Simulation summary

compound, case, theory, remark, solution energy (taking up monoclinic TaON and giving off monoclinic HfO2) [eV per Ta], unsigned change in vacuum-level step relative to the undoped film [eV]
a free-standing (-111) film of 6 cation layers cut from monoclinic (P21/c) HfO2, "bare, doped with 1 Ta for Hf and 1 N for O per 44 Å² cell, dopants in the middle layers", PBEsol on r²SCAN+rVV10 geometries, not checked against measurements, 0.506, 0.13